- reaction of [Au(C<sub>2</sub>H<sub>3</sub>N<sub>3</sub>)(H<sub>2</sub>O)]⁺ with C<sub>2</sub>H<sub>3</sub>N<sub>3</sub> in water to give [Au(C<sub>2</sub>H<sub>3</sub>N<sub>3</sub>)<sub>2</sub>]⁺ and H<sub>2</sub>O, ligand, in any protonation state: 1,2,4-triazole: r²SCAN-D4/SMD//B3LYP-D4 with 12 explicit outer waters (remark: the same calculation in ωB97M-V/SMD missed its lab check; the method's mean absolute error on like measurements is 2.9 log units) log K for binding at 25 °C 6.7